DFT results

We ran r2SCAN on GaInCu2Pd2Hf2 [P-4m2] and found that its lattice constant a is 4.478 Å and its cell parameter along the c axis is 6.432 Å. When CuPd3SrB [P6/mmm] is calculated with r2SCAN, the lattice constant a is 5.560 Å and the cell parameter along the c axis is 7.196 Å. We ran r2SCAN on P-site S in NiMgP [P6_3/mmc] (1 of 8 replaced) and found that its lattice constant a is 3.730 Å, its cell parameter along the c axis is 7.385 Å, its mean dopant-site bond length (CN = 3) is 2.168 Å and its relative change in volume per atom is -0.124 %. When MoScC2 [P6_3/mmc] is calculated with r2SCAN, the lattice constant a is 3.124 Å, the cell parameter along the c axis is 10.49 Å, the volumetric mass density is 6.181 g/cm³, the average nearest-neighbour interatomic distance is 2.201 Å and the minimum interatomic distance is 2.171 Å.